Computed values

crystalline AlSb (F-43m) containing 6.25 Be_Al impurities per hundred Al sites (1.1×10²¹ cm⁻³), periodic doping, neutral charge state, lattice vectors held at pristine r2SCAN+rVV10 values, SOC off
functional: DFT (r2SCAN)
remark: the same calculation in HSE06 missed its lab check
free-hole optical mass m_opt: 0.440 m_0
unscreened plasma energy ħω_p: 1.83 eV